Simulation summary

| compound | method | remark | activation enthalpy at 298 K relative to the separated reactants on the triplet surface [kJ/mol] |
|---|---|---|---|
| the gas-phase abstraction Co(EtCp)2 + CH3 → Co(cyclo[C(CH2CH2)CHCHCHCH])(EtCp) + CH4 | ωB97M-V//ωB97X-D3(BJ) | this method missed its lab check on activation energies | 51.7 |
| gas-phase protolysis NiCp2 + CH3CH2OH → Ni(CH3CH2O)Cp + CpH | PBE0-D3(BJ)//ωB97X-D3(BJ) | the same calculation in ωB97M-V missed its lab check on activation energies; the saddle lies below the separated products | 81.8 |